DFT results

With r2SCAN, we obtain for NbRuAu (Cmcm) an absorption of a small sphere in water (400 to 700 nm) of 8.0 μm²/μm³ and an absorption of a small sphere in water (700 to 1350 nm) of 2.8 μm²/μm³.

With r2SCAN, we obtain for monoclinic Sn₄Mg₂Sr₃ (C2/m) a states at the Fermi level of 0.21 per eV per atom.